FeRuBr$_{6}$, atomically thin sheet, biaxial strain ε$_{∥}$ = +0.8%
functional: HSE06
remark: doubtful
calculated VBM–CBM gap: 0.0 eV

Cs2ClBr (P4/mmm), +1.2% biaxial strain in the (001) plane
functional: HSE06
calculated VBM–CBM gap: 5.9 eV

BiSbTe3 (R3m), +1.5% shear strain between [11-20] and [1-100]
functional: HSE03
calculated VBM–CBM gap: 0.3 eV

Al$_{12}$MoNbTi$_{2}$ (Pmmm), -0.5% biaxial strain parallel to (100)
functional: PW91
calculated VBM–CBM gap: 0.0 eV

Ga$_{2}$SrP$_{2}$ (P6$_{3}$/mmc)
functional: PBE
calculated VBM–CBM gap: 0.2 eV

TiBaO$_{3}$ (P4mm), constrained to the PbTiO$_{3}$ lattice
functional: LDA
calculated VBM–CBM gap: 1.8 eV
measured: unstrained TiBaO3 (tetragonal, P4mm): band gap 3.2 eV (approximate)

SnSiO4 (P21), +1% biaxial strain in the (001) plane
functional: HSE06@PBE
calculated VBM–CBM gap: 5.0 eV

AlIn$_{2}$PAs$_{2}$ (Imm2), +4.5% shear deformation between [010] and [001]
functional: HSE06@PBE
calculated VBM–CBM gap: 1.2 eV